DFT results

OH/H-terminated Ge(100)-(2×1) (one of each per dimer, all OH on the same side of the dimer row), band of the O-H stretch of weakly hydrogen-bonded OH bonded to Ge (one mode per cell) at the reacting site after the step O-H* + HfCl4 → O-HfCl3* + HCl, 1.3 nm² cell by rev-vdW-DF2 (remark: the product may have lower forms) -> mean length of the stretching bonds 0.983 Å